First-principles data

When an atom of chlorine replacing aluminum at the coincidence interface joining the (111) face of Al3Sc to the (0001) face of titanium (interfacial solute density of one atom per 0.87 nm², 1:4 surface cells in coincidence at 0°, titanium layer strained by -1.6% and -1.6%) is calculated with GGA-PBEsol (remark: the same calculation in r2SCAN missed its lab check; an idealized interface, with no sites tried inside the Ti; the conductor would break within itself first), the Rice-Wang embrittlement energy per solute atom, signed negative for embrittlers and positive for cohesion enhancers, solute ending up on the Al3Sc fracture surface is -1.65 eV. We ran GGA-PBEsol on aluminum at the coincidence-lattice interface between Cu(111) and the C-terminated (-1-1-1) face of cubic 3C-SiC (one impurity atom per 0.72 nm², near-coincidence match of 13:9 surface cells, in-plane rotation 13.9°, misfit accommodated by straining SiC -1.4% and -1.4%) (remark: the same calculation in r2SCAN missed its lab check; an idealized interface, with no sites tried inside the SiC) and found that its Rice-Wang embrittlement energy per solute atom, signed negative for embrittlers and positive for cohesion enhancers, solute ending up on the Cu fracture surface is 0.16 eV. When Cl-doped Rh Σ5 (210)[001] symmetric tilt grain boundary (fcc) (1 solute atom per 0.81 nm²) is calculated with RPBE (remark: only its sign in r2SCAN was checked against measurements), the Rice-Wang ΔW_sep per solute, no solute migration to a better surface site after cleavage (< 0 embrittling) is -3.36 eV. We ran r2SCAN meta-GGA on substitutional Cl on the Al sublattice at the Σ7 (321)/[-111] STGB in CsCl-type RuAl (1 solute atom per 1.00 nm²) (remark: not checked against measurements; the host has moments that may be an artifact) and found that its Rice-Wang ΔW_sep per solute, no solute migration to a better surface site after cleavage (< 0 embrittling) is -3.53 eV, its Δ(2γ_int), solute left at its as-cleaved site is -0.57 J/m2 and its free-surface segregation energy ΔE_seg^FS in RuAl, relative to the solute on a substitutional bulk site, with the solute where cleavage leaves it (negative = segregation favored) is -4.62 eV. When P_W at the (103)[010] symmetric tilt grain boundary in C11b WSi2 (1 solute atom per 1.00 nm²) is calculated with RPBE (remark: not checked against measurements), the solute-induced change in the work of separation per solute atom in the Rice-Wang model, lowest-energy site on either fracture surface (negative = embrittling) is -3.49 eV. When Ag solute atom at the Σ9 (221) symmetric tilt grain boundary about the [1-10] axis in body-centred cubic Mo (1 solute atom per 0.89 nm²) is calculated with RPBE (remark: only its sign in r2SCAN was checked against measurements), the solute-induced change in the work of separation per solute atom in the Rice-Wang model, lowest-energy site on either fracture surface (negative = embrittling) is -1.54 eV. We ran r2SCAN meta-GGA on B at the coincidence interface of Mo(110) with Si-terminated 3C-SiC(111) (one solute atom per 0.84 nm², matched at 6:5 surface cells, rotated by 19.5°, SiC strained by 2.3% and 0.2%) (remark: this method missed its lab check; an idealized interface, with no sites tried inside the SiC) and found that its Rice-Wang embrittlement energy per solute atom, signed negative for embrittlers and positive for cohesion enhancers, solute ending up on the Mo fracture surface is -0.57 eV and its segregation-induced change in ideal work of fracture per unit area, solute ending up on the Mo fracture surface is -0.11 J/m2. We ran RPBE on interstitial C at the coincidence interface of Si-terminated CoSi2(111) with N-terminated WC-type TaN(0001) (one solute atom per 0.86 nm², matched at 7:12 surface cells, rotated by 10.9°, TaN strained by -2.2% and -2.2%) (remark: the same calculation in r2SCAN missed its lab check; an idealized interface, with no sites tried inside the TaN; a lower structure may exist; the clean interface may be only metastable; a lower, rearranged form isn't counted; the conductor would break within itself first; the fracture surfaces are metastable) and found that its Rice-Wang embrittlement energy per solute atom, signed negative for embrittlers and positive for cohesion enhancers, solute ending up on the CoSi2 fracture surface is 1.75 eV. When O at the Σ7 symmetric tilt GB with (321) boundary plane and [-111] rotation axis in fcc Cu (1 solute atom per 0.96 nm²) is calculated with r2SCAN meta-GGA (remark: only its sign was checked against measurements), the solute-induced change in the work of separation per solute atom in the Rice-Wang model, lowest-energy site on either fracture surface (negative = embrittling) is -1.15 eV and the areal change in separation energy caused by the solute, for the most favorable site on either fracture surface is -0.19 J/m2. We ran r2SCAN meta-GGA on interstitial F at the coincidence interface of Si-terminated CoSi2(111) with β-Si3N4(0001) (one impurity atom per 0.49 nm², near-coincidence match of 4:1 surface cells, in-plane rotation 0°, misfit accommodated by straining Si3N4 -1.2% and -1.2%) (remark: this method missed its lab check; an idealized interface, with no sites tried inside the Si3N4; may not be fully relaxed; the fracture surfaces are metastable; includes a transfer of charge that parted faces wouldn't have) and found that its Rice-Wang embrittlement energy per solute atom, signed negative for embrittlers and positive for cohesion enhancers, solute ending up on the Si3N4 fracture surface is -2.00 eV and its shift in the work of separation per unit interface area due to segregation, for cleavage leaving the solute on Si3N4 is -0.65 J/m2. We ran RPBE on silicon at the coincidence interface joining Ru(0001) to β-Si3N4(0001) (one impurity atom per 1.58 nm², near-coincidence match of 25:3 surface cells, in-plane rotation 30°, misfit accommodated by straining Si3N4 2.6% and 2.6%) (remark: the same calculation in r2SCAN missed its lab check; an idealized interface, with no sites tried inside the Si3N4; includes a transfer of charge that parted faces wouldn't have) and found that its Rice-Wang embrittlement energy per solute atom, signed negative for embrittlers and positive for cohesion enhancers, solute ending up on the Si3N4 fracture surface is 1.54 eV. When N impurity in the Σ5 (001) twist GB of fcc Ir (1 solute atom per 0.74 nm²) is calculated with GGA-PBEsol (remark: only its sign in r2SCAN was checked against measurements), the solute-induced change in the work of separation per solute atom in the Rice-Wang model, lowest-energy site on either fracture surface (negative = embrittling) is -2.26 eV. When Ti-site Al at the (113) twin boundary in the C54 phase of TiSi2 (one solute per 0.72 nm² of boundary, lattice parameters ordered a < b < c) is calculated with RPBE (remark: not checked against measurements; the fracture surfaces are metastable), the Rice-Wang ΔW_sep per solute, no solute migration to a better surface site after cleavage (< 0 embrittling) is -0.63 eV. When substitution of Si by As at the coincidence interface formed by the Si-terminated (111) surface of CoSi2 and the (0001) surface of Ti (0.86 nm² of interface per solute atom, supercell with 7:12 surface cells, rotation angle 10.9°, in-plane strains in Ti of -2.2% and -2.2%) is calculated with RPBE (remark: the same calculation in r2SCAN missed its lab check; an idealized interface, with no sites tried inside the Ti; the partner has distorted; the fracture surfaces are metastable; the interface was relaxed in a higher electronic state; the conductor would break within itself first), the Rice-Wang embrittlement energy per solute atom, signed negative for embrittlers and positive for cohesion enhancers, solute ending up on the Ti fracture surface is -1.15 eV. We ran RPBE on F at the Mo(110)/TaN(0001) coincidence interface with Ta-terminated WC-type TaN (one impurity atom per 1.05 nm², near-coincidence match of 15:14 surface cells, in-plane rotation 0.4°, misfit accommodated by straining TaN 1.4% and -0.7%) (remark: the same calculation in r2SCAN missed its lab check; an idealized interface, with no sites tried inside the TaN) and found that its Rice-Wang embrittlement energy per solute atom, signed negative for embrittlers and positive for cohesion enhancers, solute ending up on the TaN fracture surface is -4.50 eV. We ran GGA-PBEsol on interfacial N in the Rh(111)/Ti-TiN(111) coincidence interface (Ti-terminated TiN) (one impurity atom per 1.00 nm², near-coincidence match of 16:13 surface cells, in-plane rotation 13.9°, misfit accommodated by straining TiN -0.4% and -0.4%) (remark: the same calculation in r2SCAN missed its lab check; an idealized interface, with no sites tried inside the TiN; the conductor would break within itself first) and found that its Rice-Wang embrittlement energy per solute atom, signed negative for embrittlers and positive for cohesion enhancers, solute ending up on the Rh fracture surface is -0.20 eV. We ran RPBE on O in an interstitial site at the commensurate CoAl(110)/3C-SiC(111) interface with Si termination on the SiC side (one impurity atom per 0.90 nm², near-coincidence match of 8:11 surface cells, in-plane rotation 12.4°, misfit accommodated by straining SiC 3.1% and -3.3%) (remark: the same calculation in r2SCAN missed its lab check; an idealized interface, with no sites tried inside the SiC; the host has moments that may be an artifact; the interface was relaxed in a higher electronic state) and found that its Rice-Wang embrittlement energy per solute atom, signed negative for embrittlers and positive for cohesion enhancers, solute ending up on the CoAl fracture surface is 0.35 eV. When S substituting for Si at the coincidence interface of C54 TiSi2(001) with Ru(0001) (interface of 1:3 surface cells with one solute atom in each 0.79 nm², lattices rotated 29.9° relative to each other, Ru strain components 2% and 1.4%, shortest cell edge a and longest c) is calculated with r2SCAN meta-GGA (remark: this method missed its lab check; an idealized interface, with no sites tried inside the Ru; the conductor would break within itself first), the Rice-Wang embrittlement energy per solute atom, signed negative for embrittlers and positive for cohesion enhancers, solute ending up on the TiSi2 fracture surface is -1.42 eV and the shift in the work of separation per unit interface area due to segregation, for cleavage leaving the solute on TiSi2 is -0.29 J/m2. We ran r2SCAN meta-GGA on N segregated to the coincidence interface between W(001) and TiN(001) (one impurity atom per 0.80 nm², near-coincidence match of 8:9 surface cells, in-plane rotation 45°, misfit accommodated by straining TiN -0.2% and -0.2%) (remark: this method missed its lab check; an idealized interface, with no sites tried inside the TiN) and found that its Rice-Wang embrittlement energy per solute atom, signed negative for embrittlers and positive for cohesion enhancers, solute ending up on the W fracture surface is -0.77 eV and its segregation-induced change in ideal work of fracture per unit area, solute ending up on the W fracture surface is -0.15 J/m2. We ran r2SCAN meta-GGA on S at the coincidence interface of Cu(111) with Ti(0001) (one solute atom per 0.66 nm², matched at 4:3 surface cells, rotated by 30°, Ti strained by -0.6% and -0.6%) (remark: this method missed its lab check; an idealized interface, with no sites tried inside the Ti; the conductor would break within itself first) and found that its Rice-Wang embrittlement energy per solute atom, signed negative for embrittlers and positive for cohesion enhancers, solute ending up on the Ti fracture surface is -3.04 eV and its segregation-induced change in ideal work of fracture per unit area, solute ending up on the Ti fracture surface is -0.73 J/m2. When the Mg atom at the Cu/Ta2N coincidence interface with Cu(111) parallel to Ta-terminated trigonal Ta2N(0001) (one impurity atom per 0.72 nm², near-coincidence match of 13:9 surface cells, in-plane rotation 13.9°, misfit accommodated by straining Ta2N -1.2% and -1.2%) is calculated with r2SCAN meta-GGA (remark: this method missed its lab check; an idealized interface, with no sites tried inside the Ta2N; the conductor would break within itself first), the Rice-Wang embrittlement energy per solute atom, signed negative for embrittlers and positive for cohesion enhancers, solute ending up on the Ta2N fracture surface is -0.33 eV and the shift in the work of separation per unit interface area due to segregation, for cleavage leaving the solute on Ta2N is -0.07 J/m2. We ran RPBE on In at the coincidence interface of Cu(111) with Ta-terminated rock-salt TaN(111) (one solute atom per 0.72 nm², matched at 13:9 surface cells, rotated by 13.9°, TaN strained by -2.3% and -2.3%) (remark: the same calculation in r2SCAN missed its lab check; an idealized interface, with no sites tried inside the TaN; the partner has distorted; the conductor would break within itself first) and found that its Rice-Wang embrittlement energy per solute atom, signed negative for embrittlers and positive for cohesion enhancers, solute ending up on the TaN fracture surface is -0.69 eV. When C11b-MoSi2 (103)[010] STGB with interstitial H (1 solute atom per 0.99 nm²) is calculated with GGA-PBEsol (remark: not checked against measurements), the solute-induced change in the work of separation per solute atom in the Rice-Wang model, lowest-energy site on either fracture surface (negative = embrittling) is -1.32 eV. We ran GGA-PBEsol on O at the coincidence interface between Ru(0001) and bcc Ta(110) (0.76 nm² of interface per solute atom, supercell with 6:5 surface cells, rotation angle 19.5°, in-plane strains in Ta of 0.2% and -1.8%) (remark: the same calculation in r2SCAN missed its lab check; an idealized interface, with no sites tried inside the Ta; the conductor would break within itself first) and found that its Rice-Wang embrittlement energy per solute atom, signed negative for embrittlers and positive for cohesion enhancers, solute ending up on the Ru fracture surface is 0.34 eV. When interstitial O at the coincidence interface of tetragonal MoSi2(110) with Ti-terminated TiN(111) (one solute atom per 0.71 nm², matched at 4:9 surface cells, rotated by 0.1°, TiN strained by 0.9% and 0.6%) is calculated with GGA-PBEsol (remark: the same calculation in r2SCAN missed its lab check; an idealized interface, with no sites tried inside the TiN; the conductor would break within itself first), the Rice-Wang embrittlement energy per solute atom, signed negative for embrittlers and positive for cohesion enhancers, solute ending up on the TiN fracture surface is -2.85 eV. We ran r2SCAN meta-GGA on Mo impurity at the (20-21) symmetric tilt boundary with [1-210] tilt axis in hexagonal close-packed Ru (1 solute atom per 0.72 nm²) (remark: only its sign was checked against measurements; the host has moments that may be an artifact) and found that its Rice-Wang ΔW_sep per solute, no solute migration to a better surface site after cleavage (< 0 embrittling) is 0.14 eV and its Δ(2γ_int), solute left at its as-cleaved site is 0.03 J/m2. When P substituting for Si at the coincidence interface of Si-terminated CoSi2(111) with two sheets of graphene (solute density one per 1.10 nm², 3:7 coincidence cell, 10.9° rotation, graphene strained by 0.1% and 0.1%) is calculated with RPBE+D4 (remark: the same calculation in r2SCAN missed its lab check; an idealized interface, with no sites tried inside the graphene), the Rice-Wang embrittlement energy per solute atom, signed negative for embrittlers and positive for cohesion enhancers, solute ending up on the CoSi2 fracture surface is 0.02 eV. We ran RPBE on H at the coincidence interface between Cu(111) and bcc Ta(110) (0.78 nm² of interface per solute atom, supercell with 14:10 surface cells, rotation angle 10.2°, in-plane strains in Ta of 3.1% and -2.7%) (remark: the same calculation in r2SCAN missed its lab check; an idealized interface, with no sites tried inside the Ta; the conductor would break within itself first) and found that its Rice-Wang embrittlement energy per solute atom, signed negative for embrittlers and positive for cohesion enhancers, solute ending up on the Cu fracture surface is 0.12 eV. When Cl substituting for Ni at the metastable form of the coincidence interface of Si-terminated NiSi2(111) with O-terminated α-quartz SiO2(0001) (one solute atom per 0.88 nm², matched at 7:4 surface cells, rotated by 19.1°, SiO2 strained by 2.4% and 2.4%) is calculated with RPBE (remark: the same calculation in r2SCAN missed its lab check; an idealized interface, with no sites tried inside the SiO2; the partner has distorted; the clean interface may be only metastable; a lower, rearranged form isn't counted; the fracture surfaces are metastable; the conductor would break within itself first; the bare oxygen-rich face may have a lower form), the Rice-Wang embrittlement energy per solute atom, signed negative for embrittlers and positive for cohesion enhancers, solute ending up on the NiSi2 fracture surface is -1.55 eV. We ran RPBE on interstitial C at the Σ3 (112)[1-10] symmetric tilt grain boundary in CsCl-type NiAl (one solute atom per 0.80 nm²) (remark: not checked against measurements) and found that its solute-induced change in the work of separation per solute atom in the Rice-Wang model, lowest-energy site on either fracture surface (negative = embrittling) is -0.26 eV. We ran RPBE on Cl in place of W at the WSi2(110) (tetragonal) / TiN(111) (N-terminated) coincidence interface (one impurity atom per 0.71 nm², near-coincidence match of 4:9 surface cells, in-plane rotation 0.2°, misfit accommodated by straining TiN 1.2% and 0.4%) (remark: the same calculation in r2SCAN missed its lab check; an idealized interface, with no sites tried inside the TiN) and found that its Rice-Wang embrittlement energy per solute atom, signed negative for embrittlers and positive for cohesion enhancers, solute ending up on the WSi2 fracture surface is -5.98 eV. When interstitial H at the Σ3 (112)[1-10] symmetric tilt grain boundary in L12 Al3Sc (1 solute atom per 1.64 nm²) is calculated with r2SCAN meta-GGA (remark: not checked against measurements; the host has moments that may be an artifact; the cut leaves faces that lie above the crystal's plain ones), the solute-induced change in the work of separation per solute atom in the Rice-Wang model, lowest-energy site on either fracture surface (negative = embrittling) is -0.76 eV, the areal change in separation energy caused by the solute, for the most favorable site on either fracture surface is -0.07 J/m2 and the solute segregation energy to the free surface of Al3Sc, interstitial bulk reference, most favourable site on either fracture surface (negative favours segregation) is -1.50 eV.